[RPBE] Co diffusion along the coincidence interface of Rh(111) with Ti-terminated TiN(111), matched at 16:13 surface cells, rotated by 13.9°, TiN strained by -0.4% and -0.4% (remark: the same calculation in r2SCAN missed its lab check; an idealized interface): substitutional cobalt energy relative to the most stable cobalt state there = 0.00 eV, E(Co_Rh + V_Rh pair) − E(most stable Co state there) = 1.35 eV